Computed values

Calculations on AgAlBa2 (R3m) with r2SCAN meta-GGA yield a K0 of 13 GPa.
Calculations on Fe2Nb4NiPtSn4 (I-4) with r2SCAN meta-GGA yield a K0 of 167 GPa.